Computed values

With r2SCAN ΔSCF on r2SCAN+rVV10 geometries, we obtain for a C atom (in a molecule with no bond to the surface; bonded to H, 2 C and Ru; C-C 1.42 Å, C-Ru 2.22 Å; one of 6 alike) of intact adsorbed (benzene)(1,3-cyclohexadiene)ruthenium on OH-terminated amorphous SiO2 (4.1 OH nm⁻²) (coverage 0.69 per nm²) (remark: not checked against measurements; one small patch, and a learned potential made the glass; the surface is metastable, as it has a lower form) a core-level C 1s binding-energy shift (relative to C bonded to H, 2 C and Ru in gaseous Ru(C6H6)(chd), 1.42, 1.42 and 2.21 Å from its heavy neighbours) of -0.08 eV, an initial-state part of the C 1s shift (relative to C bonded to H, 2 C and Ru in gaseous Ru(C6H6)(chd), 1.42, 1.42 and 2.21 Å from its heavy neighbours) of 0.66 eV and a final-state (screening) part of the C 1s shift (relative to C bonded to H, 2 C and Ru in gaseous Ru(C6H6)(chd), 1.42, 1.42 and 2.21 Å from its heavy neighbours) of -0.74 eV.